Crystal & Space group & Case & Functional & Remark & Result \\
\hline
monoclinic BaLa$_{5}$Sb$_{6}$(010) surface & C2/m, no. 12 & 20.8 Å film & DFT-HSE06 & doubtful: the cells may differ in a second way, such as a distortion that only some of them made, so their differences needn't come from the stated change & near-Fermi-level density of states (DOS, window half-width ≈ 0.2 eV) 0.250 states/eV per atom \\
ScTi3 & Pmmn & (001) surface, 10.4 Å film & HISS & - & near-Fermi-level density of states (DOS, window half-width ≈ 0.2 eV) 0.855 states/eV per atom \\
monoclinic HfCrS$_{2}$Te$_{2}$ & P2/m, no. 10 & 2D slab, 2 layers & r²SCAN+rVV10 & - & near-Fermi-level density of states (DOS, window half-width ≈ 0.2 eV) 0.347 states/eV per atom; spin polarization around the Fermi energy 49.46 %; largest local magnetic moment (spin contribution) 2.941 μB \\
tetragonal Mg$_{4}$ZrAg$_{5}$ & P4/mmm, no. 123 & - & DFT-r2SCAN & - & near-Fermi-level density of states (DOS, window half-width ≈ 0.2 eV) 0.448 states/eV per atom \\